DFT results

Calculations on Zn2Os4HfGe [No. 123] with MACE-MPA-0 (machine-learned potential) yield a GH of 98.49 GPa, a Young's modulus (Voigt–Reuss–Hill average) of 260.6 GPa, a C11 of 368.5 GPa, a C12 of 150.7 GPa, a C13 of 196.2 GPa and a C33 of 396.7 GPa. Calculations on SnBa6O8 [No. 225] with WC yield a GH of 40.13 GPa, a Young's modulus (Voigt–Reuss–Hill average) of 103.1 GPa, a C11 of 142.7 GPa, a C12 of 48.38 GPa and a C44 of 36.03 GPa. Calculations on Pd3PtCo4 [No. 160] with MACE-MPA-0 (machine-learned potential) yield a GH of 77.51 GPa, a Young's modulus (Voigt–Reuss–Hill average) of 204.4 GPa, a C11 of 318.6 GPa, a C12 of 138.0 GPa, a C13 of 113.6 GPa and a C33 of 323.7 GPa. Calculations on CrFeH [Pmma] with SevenNet-l3i5 (machine-learned potential) yield a GH of 59.15 GPa, a Young's modulus (Voigt–Reuss–Hill average) of 163.8 GPa, a Voigt-Reuss-Hill Poisson ratio ν_VRH of 0.385, a vL (polycrystal) of 6.467 km s⁻¹, a vt (polycrystal) of 2.797 km s⁻¹ and a Debye temperature (elastic) of 471.0 K. With PET-OMAD-S+D3(BJ) (machine-learned potential), we obtain for Al2SeSCl2 [No. 6] a GH of 14.72 GPa, a Young's modulus (Voigt–Reuss–Hill average) of 37.67 GPa and a Voigt-Reuss-Hill Poisson ratio ν_VRH of 0.279. With r2SCAN, we obtain for SnMgAg2STe3 [No. 9] (lattice parameters set to Ag2CdSnSTe3 values) a GH of 13.42 GPa, a Young's modulus (Voigt–Reuss–Hill average) of 36.09 GPa, a Voigt-Reuss-Hill Poisson ratio ν_VRH of 0.345, a vL (polycrystal) of 3.328 km s⁻¹ and a vt (polycrystal) of 1.618 km s⁻¹. With MACE-MPA-0 (machine-learned potential), we obtain for Cd3Mg5S4Se4 [P3m1] a GH of 15.97 GPa, a Young's modulus (Voigt–Reuss–Hill average) of 43.16 GPa, a C11 of 71.66 GPa, a C12 of 41.31 GPa, a C13 of 32.37 GPa and a C33 of 80.99 GPa. With MACE-MPA-0 (machine-learned potential), we obtain for PdMoSi [No. 62] (remark: doubtful: it relaxed to a cell whose proportions differ from the given one's by over 8%) a GH of 83.53 GPa, a Young's modulus (Voigt–Reuss–Hill average) of 224.1 GPa, a Voigt-Reuss-Hill Poisson ratio ν_VRH of 0.341, a vL (polycrystal) of 6.142 km s⁻¹, a vt (polycrystal) of 3.015 km s⁻¹ and a Debye temperature (elastic) of 419.4 K. With MACE-MPA-0 (machine-learned potential), we obtain for Bi2CuO6 [No. 5] a GH of 35.15 GPa, a Young's modulus (Voigt–Reuss–Hill average) of 88.29 GPa, a Voigt-Reuss-Hill Poisson ratio ν_VRH of 0.256, a vL (polycrystal) of 3.699 km s⁻¹, a vt (polycrystal) of 2.119 km s⁻¹ and a Debye temperature (elastic) of 293.6 K. With PET-OMAD-S (machine-learned potential), we obtain for Pb2SrTe3 [No. 164] a GH of 20.86 GPa, a Young's modulus (Voigt–Reuss–Hill average) of 52.88 GPa, a C11 of 64.40 GPa, a C12 of 18.28 GPa, a C13 of 30.81 GPa and a C33 of 52.81 GPa. Calculations on Cu3Ti [No. 221] (lattice parameters set to TiPd3 values) with EAM (force field) yield a GH of 19.36 GPa, a Young's modulus (Voigt–Reuss–Hill average) of 53.60 GPa, a C11 of 87.68 GPa, a C12 of 71.57 GPa, a C44 of 34.35 GPa and a Voigt-Reuss-Hill Poisson ratio ν_VRH of 0.384. Calculations on Al3Ra2BaSi3H3 [No. 146] with r2SCAN yield a GH of 39.67 GPa, a Young's modulus (Voigt–Reuss–Hill average) of 94.77 GPa, a C11 of 123.5 GPa, a C12 of 28.00 GPa and a C13 of 24.55 GPa.